{"compound": "diffusion of the interstitial C along the coincidence interface of NiAl(110) with O-terminated α-quartz SiO2(0001)", "system": "15:8 surface unit cells, twist angle 30°, in-plane strain in SiO2 of 2.9% and 0.8%", "method": "RPBE", "remark": "the same calculation in r2SCAN missed its lab check; an idealized interface; some host atoms leave their sites in the lowest form", "defect segregation energy, E_seg, from the NiAl bulk to the boundary (negative for attraction) [eV]": -2.32}
{"compound": "boundary diffusion of interstitial F along the [001]-axis Σ5 (210) symmetric tilt grain boundary in CsCl-type NiAl", "method": "RPBE", "remark": "not checked against measurements", "defect segregation energy, E_seg, from the NiAl bulk to the boundary (negative for attraction) [eV]": -1.90}
{"compound": "diffusion of the Ni vacancy along the coincidence interface of NiAl(110) with N-terminated wurtzite AlN(000-1)", "system": "8:11 surface unit cells, twist angle 12.4°, in-plane strain in AlN of 3.7% and -2.7%", "method": "RPBE", "remark": "the same calculation in r2SCAN missed its lab check; an idealized interface", "defect segregation energy, E_seg, from the NiAl bulk to the boundary (negative for attraction) [eV]": -1.17}